Computed values

compound, symmetry, case, theory, remark, result, expt.
Hf4AlN3, "P63/mmc, No. 194", "substitutional C impurity at the N site (site 1 of 2), C doping level: 16.7%", SCAN, -, electronic DOS in a window of about ±0.4 eV centered on the Fermi energy 0.229 states/eV per atom, -
MnVO4, Cmmm, "(100) surface, 9.4 Å film", RPBE, -, surface energy 0.55 J/m2, -
TiPtSe2Te2, Pm, "neutral Ti interstitial, 24-atom cell", rev-vdW-DF2, -, electronic DOS in a window of about ±0.4 eV centered on the Fermi energy 0.380 states/eV per atom, -
Li3As, Pm-3m, "(111) surface, 4.5 Å film", DFT-LDA, doubtful: it includes the strain energy of another functional's geometry, surface energy 0.55 J/m2, -
NaLiAl2O4, "C2/m, No. 12", "(010) surface plane, 7.1 Å thick layer", r2SCAN meta-GGA, doubtful: it includes the strain energy of another functional's geometry, surface energy 1.96 J/m2, -
hexagonal dilithium peroxide, "P63/mmc, No. 194", "neutral vacancy on the O sublattice, simulation box of 32 atoms", r2SCAN meta-GGA, -, maximum atomic displacement in the host lattice 0.168 Å, -
Hg2STe, "R3m, No. 160", "(11-20) surface plane, 8.8 Å thick layer", r2SCAN+D4, doubtful: it includes the strain energy of another functional's geometry, surface energy 0.17 J/m2, -
chalcopyrite CuInSe2, I-42d, "(110) surface, 6.1 Å film", HSE06 hybrid DFT, -, computed direct band gap 1.890 eV, bulk CuInSe2 (I-42d): band gap 1.03 eV
Ga4AlP2N3, Cm, -, r2SCAN meta-GGA, -, electron effective mass m* 0.14 m₀, -
Sc3AlN4, R-3m, "Ti substituting for Sc (site 1 of 2), 1 in 12", PET-MAD-S 1.6+D3(BJ) (machine-learned potential), -, substitutional energy 0.49 eV, -
InGaS2, R3m, "sheet, 4 layers", HSE06@PBE, -, computed direct band gap 1.699 eV, -
Mg3ZnO4, "Pm-3m, No. 221", -, GGA-PBE, -, Γ-point frequency of the computational cell's topmost phonon branch 499.3 1/cm; ΔH_mix relative to ZnO (Fm-3m) and MgO (Fm-3m) -8.702 meV atom⁻¹, -
wurtzite SiGe, "P63mc, No. 186", "(11-20) surface plane, 5.9 Å layer with hydrogen surface passivation", GGA-PBEsol, -, electron affinity (EA) 2.98 eV, -
Sc2InN3, "P21/m, No. 11", "(100) surface plane, 5.5 Å thick layer", GGA-PBE, doubtful: it includes the strain energy of another functional's geometry, surface energy 2.29 J/m2, -
Ti2ZrCN2, "I4mm, No. 107", -, DFT-LDA, -, computed bandgap 0.00 eV, -
Ge3Si, "P3m1, No. 156", "(11-20) surface plane, 7.9 Å layer with hydrogen surface passivation", HSE06 hybrid DFT, -, computed bandgap 2.10 eV, -